Crystal, Space group, System, Functional, Remark, Result, expt.
Sc6WO12, R-3, -, WC, doubtful: it includes the strain energy of another functional's geometry, E_f -3.37 eV per atom, formation enthalpy = -6577.2 kJ/mol
tetragonal ScSi4TaZr4, #83, -, PET-OMat-S (machine-learned potential), -, lowest optical-branch frequency at the BZ center (negative for an imaginary mode) 113.2 cm^-1, -
2H-CuO2Y, #194, -, PET-OMat-S+D3(BJ) (machine-learned potential), -, "lowest optical-branch frequency at the BZ center (negative for an imaginary mode) 63.50 cm^-1; lattice thermal conductivity at room temperature, averaged over x, y and z 16.94 W/(m·K); lattice thermal conductivity perpendicular to the c axis at room temperature 15.24 W/(m·K); c-axis κ_lat at room temperature 20.32 W/(m·K); average κ_L at room temperature (isotopically pure) 17.08 W/(m·K)", -
tetragonal AgCdZr2, #123, on the lattice of Zr2AgZn, LDA (VWN), -, computed E_gap 0.00 eV, -
tetragonal CdI4Na2, #121, -, PET-OMat-S (machine-learned potential), -, arithmetic mean of the Voigt and Reuss shear moduli 1.30 GPa; E_VRH 3.54 GPa; stiffness matrix element C11 5.64 GPa; stiffness matrix element C12 3.70 GPa; stiffness matrix element C13 3.93 GPa; stiffness matrix element C33 5.08 GPa, -
tetragonal AuBr2Cl4Fr2Sc, #139, -, DFT (PBEsol), -, E_f -1.64 eV per atom, -
orthorhombic Cs2PbSb2, #72, -, PET-OMat-S (machine-learned potential), -, volume per atom 50.9 A^3/atom, -
tetragonal AlTa, #129, -, BLYP, -, computed E_gap 0.00 eV, "AlTa (phase not stated): band gap = 0 eV (metallic, no gap)"